Computed values

When MnSbTe (P3m1) is calculated with r2SCAN+rVV10, the Sb quadrupolar coupling magnitude is 162 MHz, the position of the highest-frequency peak in the antimony NQR spectrum is 48.6 MHz, the principal EFG component Vzz at the Te site is 11.3 ×10²¹ V/m² and the asymmetry parameter of the electric field gradient at Te is 0.00.

When CaGe3Br8 (R-3m) is calculated with r2SCAN+rVV10, the Ge quadrupolar coupling magnitude is 3.74 MHz and the position of the highest-frequency peak in the germanium NQR spectrum is 0.623 MHz.

When Ag2CuAsO4 (P1) is calculated with r²SCAN, the As quadrupolar coupling magnitude is 23.3 MHz and the position of the highest-frequency peak in the arsenic NQR spectrum is 13.1 MHz.

We ran r²SCAN on LiAlMo2O8 (P-1) and found that its Al quadrupolar coupling magnitude is 2.99 MHz and its position of the highest-frequency peak in the aluminum NQR spectrum is 0.796 MHz.

When Nb2Pd3Cu (P4/mmm) is calculated with r²SCAN, the Cu quadrupolar coupling magnitude is 0.647 MHz and the position of the highest-frequency peak in the copper NQR spectrum is 0.324 MHz.

When Nb2V3Ge (P63/mmc) is calculated with r²SCAN, the V quadrupolar coupling magnitude is 1.54 MHz, the position of the highest-frequency peak in the vanadium NQR spectrum is 0.306 MHz, the principal EFG component Vzz at the Ge site is -6.35 ×10²¹ V/m², the asymmetry parameter of the electric field gradient at Ge is 0.00, the Ge quadrupolar coupling magnitude is 30.1 MHz and the position of the highest-frequency peak in the germanium NQR spectrum is 5.01 MHz.

We ran r2SCAN+rVV10 on C30H30CoF6N6O2 (P-1) and found that its O quadrupolar coupling magnitude is 7.51 MHz and its position of the highest-frequency peak in the oxygen NQR spectrum is 2.04 MHz.

We ran r2SCAN+rVV10 on C14H18N2OS (P-1) and found that its S quadrupolar coupling magnitude is 36.5 MHz and its position of the highest-frequency peak in the sulfur NQR spectrum is 19.1 MHz.

We ran r²SCAN on BaPt2As2 (C2/m) and found that its As quadrupolar coupling magnitude is 101 MHz and its position of the highest-frequency peak in the arsenic NQR spectrum is 53.5 MHz.

We ran r²SCAN on Ca2Ni4GaSi3 (P-4m2) and found that its Ga quadrupolar coupling magnitude is 14.2 MHz and its position of the highest-frequency peak in the gallium NQR spectrum is 7.09 MHz.

When BaBiMgF7 (P21/c) is calculated with r²SCAN, the Bi quadrupolar coupling magnitude is 110 MHz, the position of the highest-frequency peak in the bismuth NQR spectrum is 17.9 MHz, the principal EFG component Vzz at the Mg site is -1.41 ×10²¹ V/m², the asymmetry parameter of the electric field gradient at Mg is 0.68, the Mg quadrupolar coupling magnitude is 6.76 MHz and the position of the highest-frequency peak in the magnesium NQR spectrum is 1.89 MHz.

When Ba3GaO4F (I4/mcm) is calculated with r²SCAN, the O quadrupolar coupling magnitude is 2.95 MHz, the position of the highest-frequency peak in the oxygen NQR spectrum is 0.841 MHz, the principal EFG component Vzz at the F site is 1.23 ×10²¹ V/m² and the asymmetry parameter of the electric field gradient at F is 0.00.